DFT results

[DD-RSH-CAM] GaAs, carbon interstitial (Cᵢ): ZPL energy for electron capture by the +1 charge state = 0.94 eV, structural relaxation energy after a defect of charge +1 captures an electron = 1.17 eV, mean phonon energy of the q → q − 1 electron-capture transition with q = +1 = 10 meV, lower limit of the Huang-Rhys parameter for electron capture at q = +1 = 121.6, classical nonradiative multiphonon (NMP) barrier for electron capture in charge state +1 = 0.01 eV